Crystal; Symmetry; Functional; Result
Tl4Ca5F2; I4/mmm; r²SCAN+rVV10; "spin polarization of the current (negative for minority spin) 0.0 %; root-mean-square Fermi speed ⟨v_F²⟩^(1/2) 8.41 10⁵ m/s; minimum plasma frequency over all directions 1.65 eV; ρ × λ 18.8 10⁻¹⁶ Ω m²; best-axis resistivity scaling figure of merit ρ0 × λ 13.5 10⁻¹⁶ Ω m²; ρ0λ along the worst transport axis 88.6 10⁻¹⁶ Ω m²"
cubic double perovskite BiNaRb2F6; -; HSE06 hybrid DFT; formation energy per atom -2.69 eV/atom